First-principles data

[DFT (r2SCAN)] CuAl2 [I4/mcm], interstitial P, another low site, P next to 5 Al and 2 Cu, host Al displaced off the lattice sites, 1.54 Å from the nearest ideal Al site: lowest of the three local vibrational mode energies of P (host atoms fixed) = 21 meV, second-lowest of the three local vibrational mode energies of P (host atoms fixed) = 38 meV, highest vibrational mode energy ħω of P (host atoms fixed) = 50 meV
[DFT (r2SCAN)] Rh [Fm-3m], interstitial P, most stable site, P next to 6 Rh: lowest of the three local vibrational mode energies of P (host atoms fixed) = 58 meV, second-lowest of the three local vibrational mode energies of P (host atoms fixed) = 58 meV, highest vibrational mode energy ħω of P (host atoms fixed) = 58 meV